{"formula": "gas-phase reaction BEt3 + NH3 → BEt2(NH2) + C2H6", "xc": "transition-state theory on ωB97M(2)//PBE0-D3(BJ)", "remark": "not checked against measurements; the barrier from the reactants' complex may be much higher", "log10 of the pseudo-first-order rate coefficient (s⁻¹) at 200 °C under 100 Pa of the co-reactant": -8.4, "log10 of the pseudo-first-order rate coefficient (s⁻¹) at 300 °C under 100 Pa of the co-reactant": -6.5, "log10 of the pseudo-first-order rate coefficient (s⁻¹) at 400 °C under 100 Pa of the co-reactant": -5.1}
{"formula": "gas-phase reaction Ta(OEt)5 + H2 → TaH(OEt)4 + EtOH", "xc": "transition-state theory on PBE0-D3(BJ)", "remark": "not checked against measurements; the saddle lies below the separated products", "log10 of the pseudo-first-order rate coefficient (s⁻¹) at 200 °C under 100 Pa of the co-reactant": -7.9, "log10 of the pseudo-first-order rate coefficient (s⁻¹) at 300 °C under 100 Pa of the co-reactant": -5.9, "log10 of the pseudo-first-order rate coefficient (s⁻¹) at 400 °C under 100 Pa of the co-reactant": -4.5}
{"formula": "the gas-phase reaction TiCp(NMe2)3 + H2O → TiCp(NMe2)2(OH) + HNMe2", "xc": "transition-state theory on CCSD(T)//PBE0-D3(BJ)", "remark": "not checked against measurements; the barrier from the reactants' complex may be much higher", "log10 of the pseudo-first-order rate coefficient (s⁻¹) at 200 °C under 100 Pa of the co-reactant": -2.0, "log10 of the pseudo-first-order rate coefficient (s⁻¹) at 300 °C under 100 Pa of the co-reactant": -1.4, "log10 of the pseudo-first-order rate coefficient (s⁻¹) at 400 °C under 100 Pa of the co-reactant": -1.0}
{"formula": "the gas-phase reaction Y(OMe)3 + H2O → Y(OH)(OMe)2 + MeOH", "xc": "transition-state theory on ωB97M(2)//PBE0-D3(BJ)", "remark": "not checked against measurements; the saddle lies below the separated products; the reactants first form a complex; the barrier from the reactants' complex may be much higher", "log10 of the pseudo-first-order rate coefficient (s⁻¹) at 200 °C under 100 Pa of the co-reactant": 6.7, "log10 of the pseudo-first-order rate coefficient (s⁻¹) at 300 °C under 100 Pa of the co-reactant": 6.8}
{"formula": "the gas-phase reaction Zn(OtBu)2 + H2O → Zn(OH)(OtBu) + tBuOH", "xc": "transition-state theory on ωB97M(2)//PBE0-D3(BJ)", "remark": "not checked against measurements; the saddle lies below the separated products; the reactants first form a complex; the barrier from the reactants' complex may be much higher", "log10 of the pseudo-first-order rate coefficient (s⁻¹) at 200 °C under 100 Pa of the co-reactant": 3.8, "log10 of the pseudo-first-order rate coefficient (s⁻¹) at 300 °C under 100 Pa of the co-reactant": 3.5, "log10 of the pseudo-first-order rate coefficient (s⁻¹) at 400 °C under 100 Pa of the co-reactant": 3.2}
{"formula": "gas-phase reaction Zr(MeCp)2Me(OMe) + NH3 → Zr(MeCp)2Me(NH2) + MeOH", "xc": "transition-state theory on ωB97M(2)//ωB97M-V", "remark": "not checked against measurements; the saddle lies below the separated products; the barrier from the reactants' complex may be much higher", "log10 of the pseudo-first-order rate coefficient (s⁻¹) at 200 °C under 100 Pa of the co-reactant": -6.3, "log10 of the pseudo-first-order rate coefficient (s⁻¹) at 300 °C under 100 Pa of the co-reactant": -5.0, "log10 of the pseudo-first-order rate coefficient (s⁻¹) at 400 °C under 100 Pa of the co-reactant": -4.0}
{"formula": "gas-phase reaction W(NtBu)2(NMe2)2 + H2 → W(NtBu)2H(NMe2) + HNMe2", "xc": "transition-state theory on r2SCAN-D4//PBE0-D3(BJ)", "remark": "not checked against measurements", "log10 of the pseudo-first-order rate coefficient (s⁻¹) at 200 °C under 100 Pa of the co-reactant": -9.7, "log10 of the pseudo-first-order rate coefficient (s⁻¹) at 300 °C under 100 Pa of the co-reactant": -7.4, "log10 of the pseudo-first-order rate coefficient (s⁻¹) at 400 °C under 100 Pa of the co-reactant": -5.7}
{"formula": "gas-phase reaction HfBr4 + NH3 → HfBr3(NH2) + HBr", "xc": "transition-state theory on ωB97M-V//PBE0-D3(BJ)", "remark": "not checked against measurements; the barrier from the reactants' complex may be much higher", "log10 of the pseudo-first-order rate coefficient (s⁻¹) at 200 °C under 100 Pa of the co-reactant": -5.0, "log10 of the pseudo-first-order rate coefficient (s⁻¹) at 300 °C under 100 Pa of the co-reactant": -3.5, "log10 of the pseudo-first-order rate coefficient (s⁻¹) at 400 °C under 100 Pa of the co-reactant": -2.5}
{"formula": "gas-phase reaction SiMe(NMe2)3 + NH3 → SiMe(NH2)(NMe2)2 + HNMe2", "xc": "transition-state theory on ωB97M-V//PBE0-D3(BJ)", "remark": "not checked against measurements; the barrier from the reactants' complex may be much higher", "log10 of the pseudo-first-order rate coefficient (s⁻¹) at 200 °C under 100 Pa of the co-reactant": -15.6, "log10 of the pseudo-first-order rate coefficient (s⁻¹) at 300 °C under 100 Pa of the co-reactant": -12.5, "log10 of the pseudo-first-order rate coefficient (s⁻¹) at 400 °C under 100 Pa of the co-reactant": -10.3}
{"formula": "gas-phase reaction Mo(NtBu)2(NMe2)2 + HF → Mo(NtBu)2F(NMe2) + HNMe2", "xc": "transition-state theory on r2SCAN-D4//PBE0-D3(BJ)", "remark": "not checked against measurements; the reactants first form a complex; the barrier from the reactants' complex may be much higher", "log10 of the pseudo-first-order rate coefficient (s⁻¹) at 200 °C under 100 Pa of the co-reactant": 6.2, "log10 of the pseudo-first-order rate coefficient (s⁻¹) at 300 °C under 100 Pa of the co-reactant": 5.5, "log10 of the pseudo-first-order rate coefficient (s⁻¹) at 400 °C under 100 Pa of the co-reactant": 5.1}
{"formula": "gas-phase reaction AsI3 + H2O → AsI2(OH) + HI", "xc": "transition-state theory on CCSD(T)//PBE0-D3(BJ)", "remark": "not checked against measurements; the barrier from the reactants' complex may be much higher", "log10 of the pseudo-first-order rate coefficient (s⁻¹) at 200 °C under 100 Pa of the co-reactant": -6.3, "log10 of the pseudo-first-order rate coefficient (s⁻¹) at 300 °C under 100 Pa of the co-reactant": -4.7, "log10 of the pseudo-first-order rate coefficient (s⁻¹) at 400 °C under 100 Pa of the co-reactant": -3.6}
{"formula": "gas-phase reaction Ir(hfac)(C2H4)2 + H2 → IrH(C2H4)2 + Hhfac", "case": "hfac: hexafluoroacetylacetonato", "xc": "transition-state theory on CCSD(T)//PBE0-D3(BJ)", "remark": "not checked against measurements; the saddle lies below the separated products; oxidative addition wasn't searched", "log10 of the pseudo-first-order rate coefficient (s⁻¹) at 200 °C under 100 Pa of the co-reactant": -8.1, "log10 of the pseudo-first-order rate coefficient (s⁻¹) at 300 °C under 100 Pa of the co-reactant": -5.9, "log10 of the pseudo-first-order rate coefficient (s⁻¹) at 400 °C under 100 Pa of the co-reactant": -4.3}